initially bare Cu(111), after adsorbing 9.1 O per nm², reaction H2O(g) → O(surface) + H2(g), 0.66 nm² cell
functional: RPBE//r2SCAN+rVV10
remark: r2SCAN+rVV10 missed its lab check; a rebuilt layer, which a real surface needn't reach
mean reaction energy (from zero up to this coverage): 1.23 eV

aminated (001) face of monoclinic-phase HfO2 carrying 3.8 bridge-bonded NH2 and 3.8 bridge-bonded OH per square nanometer, after adsorbing 1.9 molecules of HCl per square nanometer, reaction HCl(g) → HCl(surface, split or whole), 1.05 nm^2 surface supercell
functional: HSE06//r2SCAN+rVV10
remark: not checked against measurements; a rebuilt layer, which a real surface needn't reach; the starting surface has a lower form
mean reaction energy (from zero up to this coverage): -1.66 eV
mean reaction energy (from 0.9 per nm² up to this coverage): -1.59 eV

Cl-covered Al(100) at a coverage of 0.8 Cl atoms/nm², starting from the clean surface, reaction Cl(g) → Cl(surface), 1.27 nm^2 surface supercell
functional: r2SCAN+rVV10
remark: this method missed its lab check
mean reaction energy (from zero up to this coverage): -3.52 eV

reconstructed hydroxylated hexagonal La2O3(0001) (OH-terminated) with 5.0 OH/nm² replaced by Br, reaction OH(surface) + HBr(g) → Br(surface) + H2O(g), 1.20 nm^2 surface supercell
functional: r2SCAN+rVV10
remark: not checked against measurements; a rebuilt layer, which a real surface needn't reach
mean reaction energy (from zero up to this coverage): -0.93 eV
mean reaction energy (from 2.5 per nm² up to this coverage): -0.61 eV

Si(111) terminated with 1 ML Cl (one per top Si atom) and carrying an extra 10.4 Cl/nm², reaction Cl(g) → Cl(surface), 1.15 nm^2 surface supercell
functional: rev-vdW-DF2//r2SCAN+rVV10
remark: r2SCAN+rVV10 missed its lab check on metals; a rebuilt layer, which a real surface needn't reach
mean reaction energy (from zero up to this coverage): -2.78 eV

surface obtained from bare monoclinic ZrO2(-111) by removing 10.5 O per nm² and filling the vacated sites with S, reaction O(surface) + 1/2 S2(g) → S(surface) + 1/2 O2(g), 1.33 nm^2 surface supercell
functional: rev-vdW-DF2//r2SCAN+rVV10
remark: not checked against measurements; a rebuilt layer, which a real surface needn't reach
mean reaction energy (from zero up to this coverage): 2.12 eV

GaN(0001), with OH on three in four of the top Ga atoms and H2O on the rest, after adsorbing 7.6 HF per nm², reaction HF(g) → HF(surface, split or whole), 1.05 nm² cell
functional: rev-vdW-DF2//r2SCAN+rVV10
remark: not checked against measurements; a rebuilt layer, which a real surface needn't reach; the polar slab has an unscreened field; the starting surface has a lower form
mean reaction energy (from zero up to this coverage): -0.92 eV
mean reaction energy (from 5.7 per nm² up to this coverage): -0.95 eV

hydroxylated β-Ga2O3(010) slab with initial terminal and bridging OH densities of 5.8 and 5.8 nm⁻², respectively, and Cl in place of 0.7 OH per nm², reaction OH(surface) + HCl(g) → Cl(surface) + H2O(g), 1.37 nm^2 surface supercell
functional: r2SCAN+rVV10
remark: not checked against measurements
mean reaction energy (from zero up to this coverage): -0.61 eV

H-covered Ir(100) at a coverage of 27.2 H atoms/nm², starting from the clean surface, reaction 1/2 H2(g) → H(surface), 1.18 nm^2 surface supercell
functional: rev-vdW-DF2//r2SCAN+rVV10
remark: r2SCAN+rVV10 missed its lab check
mean reaction energy (from zero up to this coverage): -0.44 eV
mean reaction energy (from 20.4 per nm² up to this coverage): -0.09 eV

initially clean rutile TiO2(110) with 1.7 O atoms per nm² each replaced by 2 Cl atoms, reaction O(surface) + 2 HCl(g) → 2 Cl(surface) + H2O(g), 1.15 nm^2 surface supercell
functional: HSE06//r2SCAN+rVV10
remark: not checked against measurements; a rebuilt layer, which a real surface needn't reach; sensitive to the slab's thickness
mean reaction energy (from zero up to this coverage): -0.94 eV
mean reaction energy (from 0.9 per nm² up to this coverage): -0.85 eV

AlN(10-10) surface carrying 8.6 adsorbed chlorine atoms per nm², with no adsorbates beforehand, reaction HCl(g) → Cl(surface) + 1/2 H2(g), 0.93 nm^2 surface supercell
functional: HSE06//r2SCAN+rVV10
remark: not checked against measurements; a rebuilt layer, which a real surface needn't reach
mean reaction energy (from zero up to this coverage): -0.42 eV

rearranged configuration of F-bearing a-Al2O3 after F-for-O substitution (2.7 O nm⁻², 2 F per O), reaction O(surface) + 2 HF(g) → 2 F(surface) + H2O(g), 1.11 nm^2 surface supercell
functional: r2SCAN+rVV10
remark: not checked against measurements; one patch of a glass that a learned potential made
mean reaction energy (from zero up to this coverage): -1.71 eV
mean reaction energy (from 1.8 per nm² up to this coverage): -1.87 eV